- WRuCo4Si4 (#65): AM05 V/N 12.1 Å^3/atom
- Al2GeS (I-42d), -0.5% biaxial strain in the (110) plane: DFT-r2SCAN V/N 21.7 Å^3/atom
- Hg4Zn3Se2Te5 (R3m), +0.8% biaxial strain in the (11-20) plane: DFT-HSE06 V/N 31.2 Å^3/atom
- K3GaP2O8 (C2/m): MACE-MPA-0 (machine-learned potential) V/N 13.7 Å^3/atom
- Pt3ZnTi8 (#12): DFT-PBEsol V/N 15.5 Å^3/atom
- BiRhS (#198): HISS V/N 19.2 Å^3/atom
- TaSc3O (#221): DFT-PBEsol V/N 16.7 Å^3/atom
- SbAsSSe2 (C2/m): rev-vdW-DF2 V/N 24.9 Å^3/atom
- Ga2Al2AsP2Sb (Cmm2): HISS V/N 22.7 Å^3/atom
- Ru2Ni2LaBaGe4 (#21): DFT-r2SCAN V/N 19.3 Å^3/atom
- Bi3Sn2Hf4Sb3 (#42): r²SCAN+SOC V/N 24.9 Å^3/atom
- GaZr2C (#160): r²SCAN+SOC V/N 17.0 Å^3/atom